Calculated properties

CaNi4AsP2 [P4/mmm] / r2SCAN / nearest neighbours (Ni–P) 2.24 Å / nearest neighbours (Ni–As) 2.37 Å / nearest neighbours (Ca–P) 2.99 Å